{"compound": "interstitial hydrogen in amorphous indium gallium zinc oxide (In:Ga:Zn = 2:2:1)", "system": "168-atom supercell, sample 7", "method": "r2SCAN + transition-state theory", "remark": "a learned potential made the glass; not checked against measurements", "H/D diffusivity ratio, D_H/D_D, at 100 °C": 1.6, "H/D diffusivity ratio, D_H/D_D, at 200 °C": 1.5, "H/D diffusivity ratio, D_H/D_D, at 300 °C": 1.5, "H/D diffusivity ratio, D_H/D_D, at 400 °C": 1.4}
{"compound": "interstitial hydrogen in amorphous indium gallium zinc oxide (In:Ga:Zn = 2:1:2)", "system": "161-atom supercell, sample 7", "method": "r2SCAN + transition-state theory", "remark": "a learned potential made the glass; not checked against measurements", "H/D diffusivity ratio, D_H/D_D, at 100 °C": 1.9}